{"compound": "Li3Sc3GeS8", "space_group": "R-3m, rhombohedral", "method": "HSE06", "calculated minimum direct band gap [eV]": 1.00, "calculated SOC-corrected band gap [eV]": 0.97}
{"compound": "CaAl2Si6O16", "space_group": "P1", "method": "HSE06", "calculated minimum direct band gap [eV]": 6.40, "calculated SOC-corrected band gap [eV]": 6.40}
{"compound": "BaV(AsO4)2", "space_group": "C2/m, monoclinic", "method": "HSE06", "calculated minimum direct band gap [eV]": 3.15}
{"compound": "RbK2VO4", "space_group": "I-42m, tetragonal", "method": "HSE06", "calculated minimum direct band gap [eV]": 5.55, "calculated SOC-corrected band gap [eV]": 5.44}
{"compound": "Na3CeEr2S6", "space_group": "C2/m, monoclinic", "method": "HSE06", "remark": "4f levels left out", "calculated minimum direct band gap [eV]": 2.96}
{"compound": "Ca3AlSb3", "space_group": "Cmce", "method": "HSE06", "calculated minimum direct band gap [eV]": 0.94, "calculated SOC-corrected band gap [eV]": 0.73, "calculated direct gap Eg,dir with spin-orbit coupling included [eV]": 0.73, "lab value": "Ca3AlSb3 (Pnma): band gap = 0.65 eV"}
{"compound": "Sr3TiO5", "space_group": "I4/mcm", "method": "GW (G₀W₀@r2SCAN)", "calculated minimum direct band gap [eV]": 5.53, "spectral weight of the quasiparticle peak at the VBM": 0.76, "quasiparticle residue at the bottom of the conduction band": 0.80, "calculated SOC-corrected band gap [eV]": 5.49, "calculated direct gap Eg,dir with spin-orbit coupling included [eV]": 5.53}
{"compound": "Cs5CrCl8", "space_group": "Cmmm, orthorhombic", "method": "r2SCAN+U+rVV10", "calculated minimum direct band gap [eV]": 3.11}
{"compound": "In2SnS4", "space_group": "Pnma, orthorhombic", "method": "HSE06", "calculated minimum direct band gap [eV]": 1.34, "calculated SOC-corrected band gap [eV]": 1.34, "calculated direct gap Eg,dir with spin-orbit coupling included [eV]": 1.34}
{"compound": "Rb2Cd3SnP4", "space_group": "Cm", "method": "HSE06", "calculated minimum direct band gap [eV]": 0.12, "calculated SOC-corrected band gap [eV]": 0.12, "calculated direct gap Eg,dir with spin-orbit coupling included [eV]": 0.12}
{"compound": "NaYPuCl6", "space_group": "P-31c, trigonal", "method": "r2SCAN+U", "calculated minimum direct band gap [eV]": 0.78, "calculated SOC-corrected band gap [eV]": 0.42}
{"compound": "Ba3FeTa2O9", "space_group": "C2/m, monoclinic", "method": "HSE06", "calculated minimum direct band gap [eV]": 2.63, "calculated SOC-corrected band gap [eV]": 2.34}
{"compound": "Tl6PoO12", "space_group": "R-3, rhombohedral", "method": "HSE06", "calculated minimum direct band gap [eV]": 0.34, "calculated SOC-corrected band gap [eV]": 0.35, "calculated direct gap Eg,dir with spin-orbit coupling included [eV]": 0.35}
{"compound": "La3YN4", "space_group": "Pm-3m, cubic", "method": "HSE06", "calculated minimum direct band gap [eV]": 0.64, "calculated SOC-corrected band gap [eV]": 0.48, "calculated direct gap Eg,dir with spin-orbit coupling included [eV]": 0.48}
{"compound": "CsIrTe2", "space_group": "R3m, rhombohedral", "method": "HSE06", "calculated minimum direct band gap [eV]": 1.79, "calculated SOC-corrected band gap [eV]": 1.40, "calculated direct gap Eg,dir with spin-orbit coupling included [eV]": 1.58}
{"compound": "MnPaSbO6", "space_group": "P-31c, trigonal", "method": "HSE06", "calculated minimum direct band gap [eV]": 4.13, "calculated SOC-corrected band gap [eV]": 3.85}
{"compound": "Cu3Ti(PO4)4", "space_group": "Pm, monoclinic", "method": "HSE06", "calculated minimum direct band gap [eV]": 1.61}
{"compound": "TlIn2F7", "space_group": "Cmmm", "method": "HSE06", "calculated minimum direct band gap [eV]": 5.48, "calculated SOC-corrected band gap [eV]": 5.11, "calculated direct gap Eg,dir with spin-orbit coupling included [eV]": 5.41}
{"compound": "KNa2IrBr6", "space_group": "R3, rhombohedral", "method": "HSE06", "calculated minimum direct band gap [eV]": 3.36, "calculated SOC-corrected band gap [eV]": 3.20, "calculated direct gap Eg,dir with spin-orbit coupling included [eV]": 3.20}
{"compound": "Tl2CaMgBr6", "space_group": "R-3, rhombohedral", "method": "HSE06", "calculated minimum direct band gap [eV]": 4.73, "calculated SOC-corrected band gap [eV]": 4.39, "calculated direct gap Eg,dir with spin-orbit coupling included [eV]": 4.43}
{"compound": "CoMn(PO4)2", "space_group": "P1", "method": "HSE06", "calculated minimum direct band gap [eV]": 2.19}
{"compound": "InGeSe3", "space_group": "P-31m", "method": "HSE06", "calculated minimum direct band gap [eV]": 1.84, "calculated SOC-corrected band gap [eV]": 1.39}
{"compound": "C16H13ClFN3O2S", "space_group": "P-1, triclinic", "method": "HSE06", "calculated minimum direct band gap [eV]": 2.61, "calculated SOC-corrected band gap [eV]": 2.61}
{"compound": "SrCaMnO4", "space_group": "I4mm, tetragonal", "method": "HSE06", "calculated minimum direct band gap [eV]": 2.45}
{"compound": "CdSbS2Br", "space_group": "C2/m", "method": "HSE06", "calculated minimum direct band gap [eV]": 2.33, "calculated SOC-corrected band gap [eV]": 2.26, "calculated direct gap Eg,dir with spin-orbit coupling included [eV]": 2.28}
{"compound": "C8H8ClNO6", "space_group": "P-1, triclinic", "method": "HSE06", "calculated minimum direct band gap [eV]": 3.93, "calculated SOC-corrected band gap [eV]": 3.55}
{"compound": "SrTiTeO6", "space_group": "P-31c", "method": "HSE06", "calculated minimum direct band gap [eV]": 4.51, "calculated SOC-corrected band gap [eV]": 4.39, "calculated direct gap Eg,dir with spin-orbit coupling included [eV]": 4.50}
{"compound": "CsYFeCl6", "space_group": "C2, monoclinic", "method": "HSE06", "calculated minimum direct band gap [eV]": 3.86}
{"compound": "Ce5Gd2O13", "space_group": "R3m", "method": "r2SCAN", "calculated minimum direct band gap [eV]": 1.56}
{"compound": "C7H13NO2S2", "space_group": "P21", "method": "HSE06", "calculated minimum direct band gap [eV]": 5.44, "calculated SOC-corrected band gap [eV]": 5.37}
{"compound": "Ba2LaWO6", "space_group": "P21/c, monoclinic", "method": "HSE06", "calculated minimum direct band gap [eV]": 0.97}
{"compound": "Ra(OH)Br", "space_group": "Pnma, orthorhombic", "method": "r2SCAN", "calculated minimum direct band gap [eV]": 4.58, "calculated SOC-corrected band gap [eV]": 4.48}